| formula | system | functional | remark | specific resistance of one spin channel alone (spin up) [fΩ m²] | specific resistance of one spin channel alone (spin down) [fΩ m²] |
|---|---|---|---|---|---|
| Mo replacing Ni at a (101) twin boundary in NiSi (MnP-type) | 0.99 solute atoms per nm² | PBEsol + Landauer transport | the same calculation in r2SCAN missed its lab check on pure metals' clean boundaries; a lower structure may exist; what a magnetic solute adds depends strongly on the functional; the functionals differ on the solute's moment; may not be converged; its magnetic state is unsure | 3.46 | 3.46 |
| bcc Mo(001)/O (45.3 atoms/nm²)/bcc Mo(001) interface | listed from the bottom up, close-packed rows parallel | PBEsol + Landauer transport | the same calculation in r2SCAN missed its lab check on sharp joins of pure metals; an idealized interface; its magnetic state is unsure; a lower structure may exist | 31.9 | 15.8 |